Calculated properties

Within DFT-PBE, Ba4Hf2ZrPbO12 (space group I4/mmm) is found to have an effective mass of electrons of 0.56 m_e.
The (100) surface of ScAlO3 (space group C2/m) (12.3 Å film) was studied in rigid-ion Morse (force field), where its surface energy equals 1.00 J/m^2.
A neutral iridium vacancy in rutile-type iridium dioxide (24-atom simulation cell) was studied in r²SCAN+rVV10, where its near-Fermi-level density of states (DOS, window half-width ≈ 0.4 eV) equals 0.522 states/eV per atom.
the CsCl-type LiPd (110) surface (space group #221) (10.4 Å thick) was studied in revPBE, where its calculated band gap Eg equals 0.00 eV.